First-principles data

## AlRu (Pm-3m), substitutional Zr on the Al sublattice at an anti-phase boundary on (110), with a shift of 1/2[1-11], after sliding sideways from the ideal structure
PBEsol on r2SCAN geometries results
remark: not checked against measurements
ΔE_seg (site adjacent to the fault plane, nearest position, negative = segregation favored): -0.131 eV

## SiHF + I⁺ + 2e⁻ channel in the electron ionization of gas-phase SiHFI
CCSD(T)//ωB97X-D3(BJ) results
remark: not checked against measurements
thermochemical onset at 0 K: 12.05 eV

## amorphous In-Ga-Zn-O (In:Ga:Zn = 1:2:1), O atom (bonded to 1 In and 2 Ga at 1.87 to 2.11 Å), defect-free, quenched sample 4
HSE06 on r2SCAN geometries results
remark: such values missed their lab check; a learned potential made the glass
¹⁷O NMR quadrupolar coupling parameter C_Q: 6.91 MHz

## dissociation of adsorbed CHCHCHCHCHO into adsorbed CHCHCHCHCO and H on Co(0001)
optB88-vdW//rev-vdW-DF2 results
remark: the same calculation in rev-vdW-DF2 missed its lab check
activation energy (Ea) relative to the adsorbed reactant state: 0.32 eV

## CH3C(CH)O adsorbed on Mo(321)
optB88-vdW//rev-vdW-DF2 results
remark: the same calculation in rev-vdW-DF2 missed its lab check
formation energy E_f with respect to gaseous CH4, H2O and H2: 0.99 eV

## wurtzite ZnO (P63mc), Pt on Zn's site, charge +1, spin 1/2, about Cs symmetry, nucleus: O with 4 Zn at 1.98 to 1.99 Å, 3.4 Å from the atom with the most spin
PBEsol on HSE06 geometries results
isotropic hyperfine interaction with the oxygen-17 nucleus: -21.9 MHz
¹⁷O anisotropic HFCC A_aniso (A∥ = A_iso + 2A_aniso): -2.07 MHz
nuclear quadrupole coupling constant of ¹⁷O: 0.48 MHz
Voronoi spin population of the atom: 0.019 electrons

## an isolated pair of neutral N and Sn atoms, lowest electronic state found, relative to the separate atoms
scalar-relativistic ωB97M-V results
remark: not checked against measurements
pair interaction energy at an interatomic distance of 1 Å: 57.92 eV
pair interaction energy at an interatomic distance of 1.1 Å: 35.61 eV
pair interaction energy at an interatomic distance of 1.2 Å: 20.83 eV
pair interaction energy at an interatomic distance of 1.3 Å: 11.18 eV
pair interaction energy at an interatomic distance of 1.4 Å: 5.045 eV
pair interaction energy at an interatomic distance of 1.5 Å: 1.299 eV

## gaseous Bi(vinyl)2⁺, singlet, cation of: divinylbismuth
ωB97X-D3(BJ) results
ZPVE: 2.291 eV

## amorphous InGaZnO4 (cooled at 270 K/ps), Zn atom (bonded to 4 O at 1.90 to 2.19 Å), defect-free, quenched sample 5
r2SCAN with semicore states results
remark: such values missed their lab check; a learned potential made the glass
⁶⁷Zn NQCC (C_Q): -32.2 MHz

## the reaction CH3NH2* → CH2NH2* + H* on Si-terminated ZrSi2(021) (axes c < a < b)
harmonic transition-state theory on optB88-vdW//rev-vdW-DF2 results
remark: the same calculation in rev-vdW-DF2 missed its lab check on barriers
log10 of the rate constant of the forward reaction in s⁻¹ at 200 °C: 0.4
log10 of the rate constant of the forward reaction in s⁻¹ at 300 °C: 2.4
log10 of the rate constant of the forward reaction in s⁻¹ at 400 °C: 3.8
log10 of the site-normalized backward rate constant in s⁻¹ at unit coverages, 300 °C: -3.3
log10 of the fraction of gas-phase collisions with the surface that lead to reaction at 300 °C: -5.5

## dissociation of adsorbed Al(CH3)3Cl into adsorbed Al(CH3)3 and Cl on Rh(211)
harmonic transition-state theory on optB88-vdW//rev-vdW-DF2 results
remark: the same calculation in rev-vdW-DF2 missed its lab check on barriers; the saddle is mainly another motion than the bond's breaking; further bonds break past the saddle
log10 of the site-normalized backward rate constant in s⁻¹ at unit coverages, 300 °C: 2.4

## Ga(NH3)Cl3 crystal, molecular crystal, space group Pbca, 8 formula units per primitive cell, hypothetical packing copied from the Al analogue
r2SCAN-D4//rev-vdW-DF2 results
remark: the same calculation in rev-vdW-DF2 missed its lab check on differences between like compounds; melting and decomposition are ignored; a free molecule has an imaginary mode
log10 of the vapor pressure in Pa at 25 °C: -3.7
log10 of the vapor pressure in Pa at 100 °C: 0.0
log10 of the vapor pressure in Pa at 150 °C: 1.8
log10 of the vapor pressure in Pa at 200 °C: 3.1
T_sub(P_vap = 1 Torr): 436 K